| Compound | Symmetry | System | Functional | Result |
|---|---|---|---|---|
| InAlS2 | Ima2 | (010) surface, 13.5 Å film | PET-MAD-S 1.6 (machine-learned potential) | specific surface energy 0.43 J/m2 |
| Co2HfP2 | P-3m1 | - | OFR2 | DOS near EF (about ±0.4 eV) 0.712 states/eV per atom |
| Au3Ag8 | C2/m | (100) surface, 8.7 Å film | DFT (r2SCAN) | work function 4.22 eV |
| CoMoSi(110) surface | F-43m | film thickness 3.9 Å | DFT (PBEsol) | magnetic moment 0.03 μB/atom |
| RbBS2(11-20) surface | R-3c | film thickness 7.9 Å | hybrid DFT (HSE06) | electron affinity (EA) 0.75 eV |
| Al3Ag5 | I4mm | Li_Ag (site 2 of 4), 5% Li doping | DFT (r2SCAN) | DOS near EF (about ±0.4 eV) 0.218 states/eV per atom |
| MgAg2SiS4 | Fmm2 | - | DFT (r2SCAN) | cell volume per atom 21.6 Å³/atom |
| ordered RhAsTe0.5Se0.5 | P2_1 | - | DFT (PBEsol) | electron effective mass 0.38 mₑ |
| CdCu2GeSSe3(010) surface | Cm | film thickness 16.0 Å | r²SCAN+D3(BJ) | IP 5.41 eV |
| SnZrBa2O6 | Fm-3m | Pb_Sn, 1/4 substitution | hybrid DFT (HSE06) | substitutional energy 3.10 eV |
| Sc5SiTe4 | I4/m | - | PET-OMat-S (machine-learned potential) | lowest Γ-point phonon frequency excluding acoustic modes (imaginary reported as negative) 56.58 cm-1 |
| ZnBa2NAs(010) surface | P2_1/m | film thickness 6.2 Å | HISS | electron affinity (EA) 2.48 eV |
| WVO5 | P4/n | - | PET-OMat-S (machine-learned potential) | compression modulus 36 GPa |
| Nb4InGaB2 | P-6m2 | - | DFT (PBEsol) | DOS near EF (about ±0.4 eV) 0.327 states/eV per atom |
| Rh7Ge | Pmm2 | - | DFT (r2SCAN) | DOS near EF (about ±0.4 eV) 1.255 states/eV per atom |
| Al2Cu3Ag2 | R3m | neutral Ag_Al (next to 6 Al and 6 Cu), 28-atom supercell, referenced to the pure elements | DFT (PBEsol) | formation energy 0.28 eV |